Q: What does DFT (r2SCAN) give for Al2O3 (Cm)?
A: The ε(0) is 7.3.
Measurements on Al2O3 (phase not stated) find a static permittivity of 9.9 (ceramic, at 1 MHz).